{"compound": "chalcopyrite MgSiN2", "space_group": "I-42d", "method": "PET-OMat-S+D3(BJ) (machine-learned potential)", "energy difference ΔE with respect to the Pna21 phase [meV atom⁻¹]": 27.75}
{"compound": "Al2O3", "space_group": "R-3", "method": "LDA", "remark": "doubtful: it includes the strain energy of another functional's geometry", "energy difference ΔE with respect to the Pna21 phase [meV atom⁻¹]": 42.20}
{"compound": "fluorite-type SiO2", "space_group": "Fm-3m", "method": "rSCAN", "remark": "doubtful: it includes the strain energy of another functional's geometry", "energy difference ΔE with respect to the Pna21 phase [meV atom⁻¹]": 1286}
{"compound": "Li3CuF6", "space_group": "R-3", "method": "LAK", "remark": "doubtful: it includes the strain energy of another functional's geometry", "energy difference ΔE with respect to the Pna21 phase [meV atom⁻¹]": 6.33}
{"compound": "Ge1 N2 Zn1", "space_group": "P3m1", "method": "WC", "remark": "doubtful: it includes the strain energy of another functional's geometry", "energy difference ΔE with respect to the Pna21 phase [meV atom⁻¹]": 192.8}
{"compound": "chalcopyrite MgSiSb₂", "method": "PET-OMAD-S (machine-learned potential)", "energy difference ΔE with respect to the Pna21 phase [meV atom⁻¹]": 0.470}
{"compound": "Sc₂O₃ (scandium oxide)", "space_group": "R3̄", "method": "PBE", "remark": "doubtful: it includes the strain energy of another functional's geometry", "energy difference ΔE with respect to the Pna21 phase [meV atom⁻¹]": 4.66}
{"compound": "α-LiGaO₂", "space_group": "R3̄m", "method": "PBE", "energy difference ΔE with respect to the Pna21 phase [meV atom⁻¹]": 68.24}